First-principles data

At the DFT (r2SCAN) level, trigonal Pt6BaB4 (space group P-3m1) shows a reflectance trough wavelength of 390 nm and a reflectance at the local minimum of the reflection spectrum of 33 %.
At the DFT (r2SCAN) level, La3Mg2Ag (space group P4/mmm) shows a reflectance trough wavelength of 550 nm and a reflectance at the local minimum of the reflection spectrum of 53 %.
According to DFT (r2SCAN), CaLaAgSi3 (space group Fmmm) has a reflectance trough wavelength of 650 nm and a reflectance at the local minimum of the reflection spectrum of 38 %.
According to DFT (r2SCAN), tetragonal ZnRu2Ta (space group P4/mmm) has a reflectance trough wavelength of 400 nm and a reflectance at the local minimum of the reflection spectrum of 56 %.
According to DFT (r2SCAN), Ta2NbIr (space group P42/mmc) has a reflectance trough wavelength of 720 nm and a reflectance at the local minimum of the reflection spectrum of 61 %.
At the DFT (r2SCAN) level, tetragonal Rh4YLa2Ge3 (space group P-4m2) shows a reflectance trough wavelength of 720 nm and a reflectance at the local minimum of the reflection spectrum of 42 %.
At the DFT (r2SCAN) level, tetragonal Pt2ScY (space group P4/mmm) shows a reflectance trough wavelength of 400 nm and a reflectance at the local minimum of the reflection spectrum of 20 %.
According to DFT (r2SCAN), BaMn2Al9 (space group P6/mmm) has a reflectance trough wavelength of 410 nm and a reflectance at the local minimum of the reflection spectrum of 51 %.
According to DFT (r2SCAN), orthorhombic Ga2PdMg (space group Cmcm) has a reflectance trough wavelength of 520 nm and a reflectance at the local minimum of the reflection spectrum of 55 %.
At the DFT (r2SCAN) level, tetragonal InPt12Hf3 (space group P4/mmm) shows a reflectance trough wavelength of 520 nm and a reflectance at the local minimum of the reflection spectrum of 54 %.
At the DFT (r2SCAN) level, hexagonal InCu3Mg2 (space group P63/mmc) shows a reflectance trough wavelength of 700 nm and a reflectance at the local minimum of the reflection spectrum of 68 %.
At the DFT (r2SCAN) level, tetragonal AlMnPt2 (space group P4/mmm) shows a reflectance trough wavelength of 500 nm and a reflectance at the local minimum of the reflection spectrum of 43 %.
At the DFT (r2SCAN) level, hexagonal Ga3PdMg3Si2 (space group P-62m) shows a reflectance trough wavelength of 540 nm and a reflectance at the local minimum of the reflection spectrum of 57 %.
At the DFT (r2SCAN) level, cubic Sn12Pd4Y (space group Im-3) shows a reflectance trough wavelength of 740 nm and a reflectance at the local minimum of the reflection spectrum of 66 %.
At the DFT (r2SCAN) level, tetragonal InSc2Sb (space group I-4m2) shows a reflectance trough wavelength of 570 nm and a reflectance at the local minimum of the reflection spectrum of 49 %.
At the DFT (r2SCAN) level, tetragonal Y3C5 (space group P4/mmm) shows a reflectance trough wavelength of 420 nm and a reflectance at the local minimum of the reflection spectrum of 16 %.
At the DFT (r2SCAN) level, tetragonal SnPd4Sr2Sb3 (space group P-4m2) shows a reflectance trough wavelength of 450 nm and a reflectance at the local minimum of the reflection spectrum of 21 %.
At the DFT (r2SCAN) level, tetragonal Al2Cu5Sc (space group P4/mmm) shows a reflectance trough wavelength of 480 nm and a reflectance at the local minimum of the reflection spectrum of 46 %.
According to DFT (r2SCAN), rhombohedral Rh10BP4 (space group R-3m) has a reflectance trough wavelength of 570 nm and a reflectance at the local minimum of the reflection spectrum of 48 %.
According to DFT (r2SCAN), Ba2Al3Si (space group Pmm2) has a reflectance trough wavelength of 570 nm and a reflectance at the local minimum of the reflection spectrum of 38 %.
According to r²SCAN+rVV10, BaSrCuZn (space group R3m) has a reflectance trough wavelength of 720 nm and a reflectance at the local minimum of the reflection spectrum of 68 %.
At the DFT (r2SCAN) level, Hf2RuAu3 (space group P4mm) shows a reflectance trough wavelength of 690 nm and a reflectance at the local minimum of the reflection spectrum of 44 %.
At the DFT (r2SCAN) level, tetragonal HoB4 (space group P4/mbm) shows a reflectance trough wavelength of 520 nm and a reflectance at the local minimum of the reflection spectrum of 29 %.
According to DFT (r2SCAN), Sc5RuCu4 (space group P4/mmm) has a reflectance trough wavelength of 420 nm and a reflectance at the local minimum of the reflection spectrum of 33 %.